crystal & symmetry & system & method & remark & result \\
\hline
PbSnO$_3$ (lead metastannate) & P4/mbm, tetragonal & - & GGA-PBEsol & - & median photon energy of the optical transitions 5.987 eV \\
Al$_3$B$_4$N$_7$ & R3m, rhombohedral & uniaxial strain ∥ [11$\bar{2}$0]: +0.5% & GGA-PBEsol & - & atomic volume 7.9 Å³/atom \\
Ti$_5$NbC$_2$As$_2$ & Amm2, orthorhombic & - & GGA-PBEsol & - & atomic volume 13.5 Å³/atom \\
Ge2Se3 & R-3 & - & r2SCAN+rVV10 & doubtful: it includes the strain energy of another functional's geometry & formation energy per atom -0.07 eV/atom \\